Computed values

HSE run on Ni5Pt [P-6m2, no. 187], -0.75% biaxial strain in the (0001) plane (remark: doubtful: the run may have ended in a false, metastable or unconverged electronic or spin state) finished: lowest optical phonon at the zone centre (negative if imaginary) = -140.1 cm⁻¹
DFT-LDA run on SrGeP2O8 [C2/m], +0.5% uniaxial strain along [010] finished: computed band gap = 4.3 eV